crystal & case & method & remark & stored energy E$_{stored}$ of the displacement damage after structural relaxation [eV] \\
\hline
WSe$_{2}$ & selenium recoil atom, 2H polytype, bonded to 3 W, 150-atom cell at 0 K, at r2SCAN+rVV10's lattice, kicked along [-0.11 -0.89 1 -0.55], 104° from pointing at a bonded neighbour, on a line that passes 1.2 Å from the Se atom 4.9 Å ahead, one trajectory after a recoil of 11.9 eV & r²SCAN & not checked against measurements & 6.83 \\